Compound, Space group, Case, lab value, Theory, PBEsol phonon thermal conductivity in the c direction at 300 K from the Boltzmann transport equation [W m-1 K-1]
In4GeS4, Pa-3, temperature: 300, -, DFT-PBEsol, 3.19
Zn3Te2Se, Imm2, temperature: 300, -, DFT-PBEsol, 10.83
Sm2SiO4Se, No. 57, temperature: 300, -, DFT-PBEsol, 2.05
Ga2TeSe2, No. 109, temperature: 300, -, DFT-PBEsol, 1.49
Ag2BeSiTe4, No. 82, temperature: 300, -, DFT-PBEsol, 1.91
Sr3Al3N5, No. 2, temperature: 300, -, DFT-PBEsol, 5.22
CeTh3O8, No. 166, "temperature: 300, grain: 20", -, DFT-PBEsol, 10.21
SrBiO3, No. 14, temperature: 300, -, DFT-PBEsol, 1.76
chalcopyrite copper aluminium ditelluride, -, temperature: 300, "thermal conductivity = 0.032 W/(cm K), or 3.2 W/(m K) (chalcopyrite)", DFT-PBEsol, 11.61
CdBeTe2, No. 122, temperature: 300, -, DFT-PBEsol, 6.06
Ca2TeSe, R3m, "temperature: 300, grain: 20", -, DFT-PBEsol, 1.15
Mg2SeS, No. 115, temperature: 300, -, DFT-PBEsol, 12.67